Simulation summary

Y-substituted anatase TiO2 with 2 Y on the Ti sublattice and 1 vacancy on the O sublattice per 8 f.u., space group P1, fully optimized lattice, most stable atomic arrangement found by DD-PBE0 on r2SCAN+rVV10 geometries (remark: not checked against measurements; the anatase cell is probably only metastable; the anatase cell is partly reconstructed) -> computed band gap E_g 4.7 eV
the gas-phase dissociation Ga(OEt) → Ga + OEt by B2GP-PLYP-D3(BJ)//ωB97X-D3(BJ) (remark: not checked against measurements; a structure keeps a stray imaginary mode) -> bond cleavage energy at 0 K 4.14 eV
tetragonal BaNi2P2 (I4/mmm), r2SCAN lattice parameters and atomic positions by LAK + Boltzmann transport with a constant relaxation time (remark: the same calculation in r2SCAN missed its lab check on Hall coefficients for a constant mean free path; a component's sign depends on the scattering that is assumed; so anisotropic that a polycrystal's value can lie far from the mean) -> ordinary low-field Hall coefficient R_H for B ∥ a at 295 K (negative for electrons) -0.745 ×10⁻¹⁰ m³/C, 295 K low-field ordinary Hall coefficient (B along c, electrons negative, holes positive) -0.311 ×10⁻¹⁰ m³/C, orientationally averaged weak-field ordinary Hall coefficient at 295 K -0.601 ×10⁻¹⁰ m³/C
monoclinic GaInO4Zn (P2/m), complex formed by a lithium dopant on a zinc site and hydrogen at an interstitial site, Ga and Zn ordered in rows, charge 0, atom: O with 1 H at 1.00 Å, 1 Ga at 1.91 Å, 1 Zn at 2.03 Å and 1 Li at 2.08 Å, 1.0 Å from the defect by r2SCAN ΔSCF (remark: such values missed their lab check) -> oxygen 1s core-electron binding energy minus its value at the same site in the defect-free lattice 1.35 eV, ΔE_B(O 1s) relative to the perfect-crystal O site average 1.43 eV, O 1s BE shift due to initial-state effects, relative to the same lattice site in the pristine bulk 0.75 eV, final-state relaxation contribution to the O 1s BE shift from the perfect-lattice value at the same site 0.60 eV